Cu2CdHfSe2Te2 [Fmm2] by hybrid DFT (HSE06) → calculated min. direct gap 1.693 eV
HfGeSi2O8 [Immm, no. 71] by DFT-PBEsol → lowest zone-centre optic mode frequency (negative when imaginary) 27.42 cm^-1, ε_∞ (isotropic average) 4.272, lattice thermal conductivity at 300 K, averaged over x, y and z 8.255 W m-1 K-1, average lattice thermal conductivity of the isotopically pure crystal at 300 K 8.326 W m-1 K-1, long-wavelength index of refraction (isotropic average) 2.067